We ran GGA-PBEsol on Ru4Ba4As3P [I4mm] and found that its near-Fermi-level density of states (DOS, window half-width ≈ 0.4 eV) is 0.689 states/eV per atom, its arithmetic mean of the Voigt and Reuss shear moduli is 20.36 GPa, its Hill-averaged Young's modulus is 50.50 GPa, its largest normal-mode wavenumber at the simulation cell's Brillouin-zone center is 364.7 cm-1, its formation energy referenced to the P4/nmm phases of BaRuP and BaRuAs is 0.826 meV/atom and its polycrystalline Poisson's ratio ν (Hill average) is 0.240. When TiCr3CuTe8 [R3m] is calculated with HSE, the volume is 26.5 Å3/atom. When TiTa2SiC4 [P3m1] is calculated with r²SCAN, the near-Fermi-level density of states (DOS, window half-width ≈ 0.2 eV) is 0.424 states/eV per atom. We ran WC on the (10-10) facet of Y3As2Bi [P-3m1] (film thickness 3.6 Å) (remark: doubtful) and found that its vacuum work function is 3.91 eV. When a Cd-on-In substitution (CdIn) in Al3InZn2O8 [R-3m] (1 of 4 replaced) is calculated with LDA, the M_tot per cell is 1 μB and the largest local spin magnetic moment μ_spin is 0.123 μB. We ran HSE on the (110) surface of Zr2Zn3 [Fdd2] (7.7 Å film) and found that its calculated bandgap energy is 0.00 eV. When the (11-20) facet of MoNbTi2C4 [R-3m] (film thickness 6.1 Å) is calculated with r2SCAN+SOC, the vacuum work function is 3.92 eV. We ran HSE on the (010) facet of Sn2ZnNiPt2La3 [Amm2] (film thickness 12.9 Å) and found that its near-Fermi-level density of states (DOS, window half-width ≈ 0.2 eV) is 0.537 states/eV per atom. We ran HSE on the (110) surface of Tl2ReCl2Br4 [C2/m] (23.0 Å film) (remark: not the ground state) and found that its ⟨dNN⟩ is 2.644 Å, its film thickness (nucleus to nucleus) is 21.16 Å and its shortest interatomic contact is 2.344 Å. We ran GGA-PBEsol on Zr substituting for Y in YRhPtSi2 [Cmme] (1 in 6) and found that its near-Fermi-level density of states (DOS, window half-width ≈ 0.4 eV) is 0.383 states/eV per atom. We ran r²SCAN on a neutral Al monovacancy (VAl) in AlCuAu [Ama2] (simulation box of 36 atoms) and found that its near-Fermi-level density of states (DOS, window half-width ≈ 0.4 eV) is 0.275 states/eV per atom. We ran GGA-PBEsol on a neutral Pd monovacancy (v(Pd)) (site 5 of 5) in Pd14VMg [P4/mmm] (simulation box of 32 atoms) and found that its average outward movement of the atoms coordinating the defect site is -0.044 Å and its maximum atomic displacement in the host lattice is 0.119 Å. When a Ta-on-Ti substitution (TaTi) (site 1 of 5) in AlTi [P3m1] (1 of 20 replaced) is calculated with HSE, the near-Fermi-level density of states (DOS, window half-width ≈ 0.4 eV) is 0.627 states/eV per atom. We ran TM on the (110) facet of Cu2AuRh [P4/mmm] (film thickness 7.8 Å) and found that its near-Fermi-level density of states (DOS, window half-width ≈ 0.2 eV) is 1.213 states/eV per atom. We ran r²SCAN on Ru9Ir [P-6m2] and found that its E_form is -0.01 eV/atom. When Al3Cu3Ir2 [P3m1] is calculated with SevenNet-0 (machine-learned potential), the bulk modulus is 115 GPa. When a (110) film of FrTlCl3 (about 8 Å thick, with F for the outermost Cl) is calculated with HSEsol, the E_vac − E_CBM is 3.63 eV. We ran GGA-PBEsol on a (110)-oriented slab of RhIrW2 (≈8-Å-thick layer) and found that its vacuum work function is 4.85 eV. We ran r²SCAN on Be8SeO7 [P3m1] and found that its strong optical absorption onset E_onset at 10 μm⁻¹ is 6.649 eV, its power reflection coefficient at 589 nm is 9.427 %, its refractive index at 589 nm is 1.886, its imaginary part of the refractive index at 589 nm is 0.000, its refractive index at 193 nm is 2.380 and its imaginary part of the refractive index at 193 nm is 0.056. When the (001) facet of FeSi-type GaPd (film thickness 14.6 Å) is calculated with HSE, the vacuum work function is 4.40 eV. We ran GGA-PBEsol on the (100) facet of ZnAg2Ca3 [Cmmm] (film thickness 5.1 Å) and found that its vacuum work function is 2.72 eV. We ran HSE on CuAg3Cd2Ge2S4Se4 [C2] and found that its E_form is -0.43 eV/atom. We ran r²SCAN on Au3AgCa2Ge2S8 [P2] (remark: doubtful: the cell and its end members may not have kept one structure) and found that its formation energy referenced to the I222 phases of CaAg2GeS4 and CaAu2GeS4 is 6.661 meV/atom. We ran GGA-PBEsol on the (010) facet of In4AuIrSr2 [Amm2] (film thickness 9.0 Å) and found that its near-Fermi-level density of states (DOS, window half-width ≈ 0.2 eV) is 0.588 states/eV per atom. We ran PET-OMat-S (machine-learned potential) on Al2Au4CaSr [C2/m] and found that its shear sound speed (polycrystalline) is 1.700 km s⁻¹ and its Debye temperature ΘD from the average sound velocity is 197.9 K. When a neutral Cu-on-Ge antisite (CuGe) in TiCuGe [P63mc] (simulation box of 36 atoms) is calculated with GGA-PBEsol, the near-Fermi-level density of states (DOS, window half-width ≈ 0.4 eV) is 0.514 states/eV per atom. We ran HSE on W3MoS2Se6 [P-6m2] and found that its calculated widest gap in the density of states around EF is 1.355 eV and its calculated E_LUMO − E_HOMO is 1.355 eV. We ran LDA on Zr8C4O [P-4m2] and found that its near-Fermi-level density of states (DOS, window half-width ≈ 0.4 eV) is 0.546 states/eV per atom. When Mn3Co3Ni4 [P4mm] is calculated with mBEEF, the near-Fermi-level density of states (DOS, window half-width ≈ 0.4 eV) is 0.796 states/eV per atom, the electron spin polarization in an energy window around EF is -37.13 % and the largest local spin magnetic moment μ_spin is 3.480 μB. When a sheet of Hf3ZrS2Se6 [Pm] (2 layers) is calculated with LDA, the hole effective mass (harmonic mean over directions) is 0.175 m₀. When the (010) facet of AgYSrSTe2 [Cmcm] (film thickness 14.3 Å) is calculated with GGA-PBEsol, the IP is 3.34 eV. We ran GGA-PBEsol on the (110) surface of Mn5Fe2Ni3 [P4/mmm] (8.1 Å film) (remark: doubtful) and found that its magnetization M is 1.64 μB per atom.